Computed values

Q: What does optPBE-vdW give for Ti4RuAlN2 [P-6m2] (remark: doubtful: it includes the strain energy of another functional's geometry)?
A: The ΔEf is -1.18 eV/atom.

Q: What does SG4 give for the InNiSb (110) surface [F-43m] (8.7 Å film) (remark: doubtful: it includes the strain energy of another functional's geometry)?
A: The specific surface energy is 0.79 J/m2.

Task: estimate the PBEsol result for Rb2Cd2OSe2 [P-1].
Answer: V/N 26.6 Å^3/atom

Task: estimate the PBEsol result for the Ba2AuCuAs2 (11-20) surface [P-6m2] (4.4 Å film).
Answer: E_vac − E_CBM 2.35 eV

Q: What does HISS+SOC give for LaYSc2O6 [Pmn21]?
A: The theoretical direct gap Eg,dir is 7.044 eV.

Task: estimate the HSE06 result for SrHOI [C2/m].
Answer: theoretical maximum gap around the Fermi energy 4.871 eV and theoretical energy of the lowest unoccupied state relative to the highest occupied state 4.871 eV

Task: estimate the r2SCAN+SOC result for the point defect F(O) (site 4 of 8) in ordered Hf0.5Ti0.5TaO4 [Cm] (1 in 24).
Answer: electronic density of states near the Fermi level (within about 0.4 eV) 0.139 states/eV per atom

Task: estimate the r²SCAN result for CoNi2Cu2 [I4mm].
Answer: cell length a 2.465 Å, lattice parameter c 17.96 Å, theoretical density 9.232 g cm⁻³, nearest-neighbor distance averaged over all atoms 2.462 Å and average distance d_avg from Co to the 12 nearest atoms 2.494 Å

Q: What does HSE06+D3(BJ) give for a neutral Hf interstitial in Hf2Zr2SSe7 [P3m1] (48-atom cell, from the pure elements) (remark: doubtful: it includes the strain energy of another functional's geometry)?
A: The formation energy is -0.96 eV.

Q: What does r2SCAN+D3(BJ) give for a neutral Ga vacancy (site 2 of 4) in Ga4Se3S [Pmc21] (32-atom cell, from the pure elements)?
A: The formation energy is 2.62 eV.

Task: estimate the HSE06 result for the KTlCl4 (101) surface [I41/a] (12.6 Å film).
Answer: nearest-neighbor distance averaged over all atoms 2.561 Å, distance between the top and bottom atomic planes of the slab 11.72 Å and minimum distance between any two atoms 2.421 Å

Q: What does PET-OMat-S (machine-learned potential) give for the point defect Co(Al) (12-fold site) in phi-Mn3Al10 (1 in 20)?
A: The substitutional energy is 0.07 eV.

Task: estimate the r2SCAN+rVV10 result for the MnAu4Ag (101) surface [P4/mmm] (6.3 Å film) (remark: not the ground state; doubtful: it includes the strain energy of another functional's geometry).
Answer: specific surface energy 1.55 J/m2

Task: estimate the r2SCAN+SOC result for the neutral point defect Rh(i) in Ba5Rh2Au [Fmmm] (32-atom cell).
Answer: electronic density of states near the Fermi level (within about 0.4 eV) 0.627 states/eV per atom

Task: estimate the PET-MAD-S 1.6+D3(BJ) (machine-learned potential) result for a 2D form of Sr2CaI6 [C2/m] (1 layer).
Answer: ΔEf -2.11 eV/atom

Q: What does HSE06 give for ordered Mg0.4Cd0.4Hg0.2S [Cm]?
A: The minimum distance between any two atoms is 2.447 Å.

Task: estimate the BEEF-vdW result for Nb substituting for Ti in V2Ti2O7 [C2/m] (1 in 6).
Answer: net spin magnetization integrated over the cell 13 μ_B and largest atomic spin magnetic moment 2.058 μ_B

Q: What does PBEsol give for the point defect Ga(Sn) in ordered BaZnGe0.5Sn0.5 [P-6m2] (1 in 4) (remark: doubtful: the average over energy may be far from the value at the Fermi level itself, and can even change the other way)?
A: The electronic density of states near the Fermi level (within about 0.4 eV) is 0.482 states/eV per atom.

Task: estimate the LDA result for a neutral Ba-on-Sr antisite in BaSrPtZn [R3m] (28-atom cell, from the pure elements) (remark: doubtful: it includes the strain energy of another functional's geometry).
Answer: formation energy 0.00 eV

Task: estimate the r²SCAN result for the ordered In0.6Ga0.4P0.2As0.8 (010) surface [Cm] (8.3 Å film).
Answer: valence band maximum below the vacuum level 5.24 eV

Task: estimate the r2SCAN+rVV10 result for the neutral point defect v(Cl) (5-fold site) in Rb2TaSCl5 [I4mm] (36-atom cell) (remark: doubtful).
Answer: net spin magnetization integrated over the cell 0.500 μ_B and largest atomic spin magnetic moment 0.369 μ_B

Task: estimate the HSE06 result for the (001) surface of Mn2Ge [I4/mmm] (6.1 Å film) (remark: doubtful: the cells may be in different spin or electronic states, so their differences needn't come from the stated change).
Answer: net magnetic moment μ 2.28 μB/atom

Task: estimate the optPBE-vdW result for the CoNi2Ga3 (101) surface [P4/mmm] (10.7 Å film).
Answer: electron work function 4.49 eV

Q: What does r2SCAN+rVV10 give for PbSn3S4 [Pm]?
A: The electron effective mass m* is 0.22 m₀.

Q: What does r²SCAN give for Nb substituting for Hf in Hf2TiNi [P4/mmm] (1 in 16) (remark: doubtful: the cells may differ in a second way, such as a distortion that only some of them made, so their differences needn't come from the stated change)?
A: The substitutional energy is 0.23 eV.

Q: What does r²SCAN give for the InSbTe2 (10-10) surface [R-3m] (7.7 Å film)?
A: The E_vac − E_CBM is 4.11 eV.

Task: estimate the r2SCAN+D3(BJ)-ATM result for the point defect Nb(V) (next to 8 Pd and 4 V) in V3Pd5 [Cmmm] (1 in 12).
Answer: substitutional energy -0.10 eV

Task: estimate the r²SCAN result for the point defect B(N) (next to 3 Nb and 3 Ta) in Ta2Nb3CN4 [P-6m2] (1 in 16).
Answer: cell length a 2.980 Å, lattice parameter c 14.36 Å, mean dopant–neighbour distance over the 6 closest atoms 2.253 Å and ΔV/V (per-atom volumes) 0.826 %

Task: estimate the LDA result for the Rb4GaI5 (110) surface [I4] (15.9 Å film).
Answer: theoretical direct gap Eg,dir 3.203 eV

Q: What does BLYP give for NaMnGe2O6 [C2/c]?
A: The theoretical energy of the lowest unoccupied state relative to the highest occupied state is 0.374 eV.

Q: What does r²SCAN give for the neutral point defect Sc(Ge) in ScFeGe [P4/nmm] (24-atom cell)?
A: The electronic density of states near the Fermi level (within about 0.4 eV) is 0.604 states/eV per atom, the degree of spin polarisation around EF is -28.61 %, the net spin magnetization integrated over the cell is 17.56 μ_B and the largest atomic spin magnetic moment is 2.813 μ_B.

Task: estimate the PBEsol result for the (110) surface of MnFe2CoNi2 [P4/mmm] (6.9 Å film).
Answer: nearest-neighbor distance averaged over all atoms 2.438 Å, distance between the top and bottom atomic planes of the slab 6.000 Å and minimum distance between any two atoms 2.402 Å